First-principles data

When Hf2 O8 V1 W1 (space group Cmmm, no. 65) (+2% biaxial strain in the (100) plane) is calculated with r²SCAN, the density of states within about 0.4 eV of the Fermi level is 0.319 states/eV per atom, the spin polarisation near the Fermi level is 68.24 %, the largest spin moment on one atom is 1.983 μB, the energy relative to the unstrained cell is 14.46 meV/atom and the mean in-plane stress, positive in tension is 9.373 GPa.
When Co1 Ge4 Ni1 (space group P4/nmm, no. 129) is calculated with WC, the density of states within about 0.4 eV of the Fermi level is 0.418 states/eV per atom.
We ran GGA-PBE on Ag1 Au7 Ni5 Sn3 (space group Amm2, no. 38) and found that its density of states within about 0.4 eV of the Fermi level is 0.638 states/eV per atom.
When hP12-WB₂ (space group P6₃/mmc, no. 194) (-0.8% biaxial strain in the (10-10) plane) is calculated with GGA-PBE, the density of states within about 0.4 eV of the Fermi level is 0.273 states/eV per atom, the energy relative to the unstrained cell is 2.952 meV/atom and the mean in-plane stress, positive in tension is -6.181 GPa.
When Cl9 Cs1 W3 (space group P3̄, no. 147) (+1.6% biaxial strain in the (0001) plane) is calculated with optB88-vdW (remark: doubtful: the average over energy may be far from the value at the Fermi level itself, and can even change the other way), the density of states within about 0.4 eV of the Fermi level is 0.393 states/eV per atom.
We ran GGA-PBEsol on Co1 Fe2 Pd1 (space group Pmmm, no. 47) and found that its density of states within about 0.4 eV of the Fermi level is 0.801 states/eV per atom, its spin polarisation near the Fermi level is -57.72 % and its largest spin moment on one atom is 2.783 μB.
We ran vdW-DF-cx on Se4 Ta1 V1 (space group P6̄m2, no. 187) (spins ferromagnetic) and found that its density of states within about 0.4 eV of the Fermi level is 0.556 states/eV per atom, its spin polarisation near the Fermi level is -9.26 % and its largest spin moment on one atom is 0.880 μB.
When Nb2 Pt3 S1 Se9 (space group P3m1, no. 156) is calculated with optB88-vdW, the density of states within about 0.4 eV of the Fermi level is 0.410 states/eV per atom.
We ran GGA-PBE on Cr1 Sb2 (space group Fdd2, no. 43) and found that its density of states within about 0.4 eV of the Fermi level is 0.324 states/eV per atom and its largest spin moment on one atom is 2.631 μB. In the lab, Cr1 Sb2 (phase not stated) shows an ordered moment of 1.94 μB (for Cr, 4 K, neutron diffraction).
When Ca3 Ge8 La1 (space group P4̄m2, no. 115) is calculated with revTPSS, the density of states within about 0.4 eV of the Fermi level is 0.321 states/eV per atom.
When Mo1 N2 W1 (space group P3m1, no. 156) is calculated with GGA-PBE, the density of states within about 0.4 eV of the Fermi level is 0.397 states/eV per atom.
We ran GGA-PBE on N7 Ti4 Zr3 (space group R3m, no. 160) (+3% uniaxial strain along [0001], other dimensions held) and found that its density of states within about 0.4 eV of the Fermi level is 0.413 states/eV per atom, its energy relative to the unstrained cell is 12.64 meV/atom and its uniaxial stress, positive in tension is 12.56 GPa.